According to r2SCAN, SrAu$_2$Si$_2$ in I4/mmm has a wavelength (dip in reflectance) of 560 nm and a reflectance (dip in reflectance) of 40 %. According to r2SCAN, Y$_4$PdAl$_{12}$ in Im$\bar{3}$m has a field gradient Vzz (Y) of 4.25 ×10²¹ V/m², a field gradient's asymmetry (Y) of 0.00 and a field gradient Vzz (Pd) of 0.00 ×10²¹ V/m².